a-Al2SiO5, one Kr atom, at one cell's bottleneck, in a ring of 3 Al, 3 Si and 6 O atoms, centred 2.19 Å from the nearest atom of the undisturbed glass, closest contact Kr to O 2.56 Å, at the transition state; r²SCAN+rVV10 (remark: a learned potential made the glass; bonds of the glass change); net charge on the Kr atom by Bader partitioning -0.01 e; maximum displacement d_max of any glass atom 1.00 Å; distortion energy of the glass matrix 1.27 eV; locked-in strain energy following removal of the guest species 0.28 eV